When NaAt·2H2O (P-1, #2) is calculated with r2SCAN+rVV10, the mean Bader charge (Na) is 0.88 e, the mean Bader charge (O) is -1.25 e, the mean Bader charge (H) is 0.58 e and the mean Bader charge (At) is -0.71 e.
When GdRuC2 (Cmcm, #63) is calculated with r²SCAN, the absorption of a small sphere in water (400 to 700 nm) is 12 μm²/μm³ and the absorption of a small sphere in water (700 to 1350 nm) is 5.3 μm²/μm³.
When ScTi2TaN4 (P2/m, #10) is calculated with r²SCAN, the absorption of a small sphere in water (400 to 700 nm) is 51 μm²/μm³ and the absorption of a small sphere in water (700 to 1350 nm) is 1.6 μm²/μm³.
When Ga2SbTe4 (P4/nnc, #126) is calculated with r2SCAN+rVV10, the band centre from the valence band top (filled shells, Sb 5p) is -3.05 eV, the electrons per atom (filled shells, Te 5s) is 1.8, the band centre from the valence band top (filled shells, Te 5s) is -10.87 eV, the electrons per atom (filled shells, Te 5p) is 4.2 and the band centre from the valence band top (filled shells, Te 5p) is -2.48 eV.
When K2UB2O7 (C2/c, #15) is calculated with r²SCAN, the distance to the next conduction band is 0.00 eV, the hole mass is 3.1 m_e, the hole density of states mass is 3.8 m_e, the effective density of valence states at 300 K is 1.9e+20 per cm³ and the distance to the next valence band is 0.00 eV.
Experimentally, Fe (Im-3m) has a plasma energy of 4.1 eV. When elemental iron (R-3m, #166) is calculated with r²SCAN, the unscreened plasma energy of free electrons is 6.56 eV, the least unscreened plasma energy over polarisations is 6.33 eV, the plasmonic quality −ε1/ε2 at 633 nm is 0.18, the sunlight absorbed by an opaque piece is 35 %, the daylight through a 10 nm film is 23 % and the width of hyperbolic range is 0.00 eV.
When La3RhAu (Cmcm, #63) is calculated with r²SCAN, the volume is 30.1 Å³ per atom.
When EuScGe2O7 (C2, #5) is calculated with r²SCAN, the hole mass (along b) is 4.2 m_e, the hole mass (at 12° from the normal to the bc plane) is 7.6 m_e and the hole mass (at 12° from c) is 18 m_e.
We ran r²SCAN on Fe2Pd3 (I4/mmm, #139) and found that its magnetisation is 1.22 T and its spin polarisation at Fermi level is -61 %.
We ran r2SCAN+rVV10 on RbLiZrTe3 (P21/m) and found that its volume is 32.8 Å³ per atom.
When V4MoIr5 (P4/mmm, #123) is calculated with r²SCAN, the absorption of a small sphere in water (400 to 700 nm) is 7.4 μm²/μm³ and the absorption of a small sphere in water (700 to 1350 nm) is 4.0 μm²/μm³.
When Na5FeF8 (Cmmm, #65) is calculated with r2SCAN+U, the electrons per atom (filled shells, Fe 3d) is 5.5, the band centre from the valence band top (filled shells, Fe 3d) is -5.13 eV, the electrons per atom (filled shells, F 2p) is 5.8 and the band centre from the valence band top (filled shells, F 2p) is -1.83 eV.